| Crystal | Symmetry | Method | net magnetic moment μ [μB/atom] |
|---|---|---|---|
| Y3GaGe | Cmmm | r2SCAN | 0.00 |
| Sr2InTa3O11 | P63/m | HSE06 | 0.00 |
| Li8Pb3 | R-3m | r2SCAN | 0.00 |
| NaMnF3 | Pnma | r2SCAN | 0.00 |